Within r2SCAN+rVV10, the etch step (*Si)2SiCl2 → the surface without it + SiCl2(g) (SiCl2 leaving; once the site has reacted with 1 HCl) on Si(100)(2×1)-H, one H atop each dimer atom (1.18 nm^2 surface supercell) (remark: its electronic state is in doubt; the saddle may be that of another motion) is found to have a zero-point correction to the activation barrier of -0.08 eV.